{"compound": "KV3O6(SeO3)2", "space_group": "P63", "method": "r²SCAN+SOC", "r2SCAN band gap with spin-orbit coupling [eV]": 2.87}